DFT results

PBEsol gives Si: silicon with 1 C and 2 N added, and 1 Si removed, structure 59ce4a an energy referenced to the starting point of -0.57 eV.
PBEsol predicts that HfO2: polar orthorhombic HfO2 with 2 Si added, and 2 Hf and 1 O removed, in charge state +2, structure f61e4d has an energy referenced to the starting point of -0.85 eV.